DFT results

Calculations on a Si dangling bond (backed by two Si and one Ge, a centre of the Pb family) with added F near the interface of SiO2 on strained Si0.75Ge0.25(001), lattice-matched in-plane to Si (at a depth of 0.9 Å in the Si0.75Ge0.25 from interface 1) with r²SCAN (remark: one site in one model; the site was built around H, so may be tight; a lower structure may be missing; not checked against measurements) yield a fluorine binding energy relative to the interstitial 8.4 Å inside Si0.75Ge0.25, with the Fermi level at the valence band maximum of Si0.75Ge0.25 (positive if bound) of 2.73 eV, an E_bind(F) w.r.t. F_i 8.4 Å into Si0.75Ge0.25, positive if bound, EF = E_midgap of Si0.75Ge0.25 of 3.01 eV and a fluorine binding energy (> 0 if bound) relative to the interstitial 8.4 Å within Si0.75Ge0.25, EF at the CBM of Si0.75Ge0.25 of 2.60 eV.